First-principles data

GGA-PBEsol run on trigonal Al1 Ba1 Ge1 H1 [P3m1], at 4 GPa finished: c33 = 73.08 GPa, c44 = 55.77 GPa, Poisson's ratio from the Hill-averaged bulk and shear moduli = 0.213, vL (polycrystal) = 5.023 km/s, isotropic aggregate VS = 3.032 km/s, elastic-constant Debye temperature TD = 372.4 K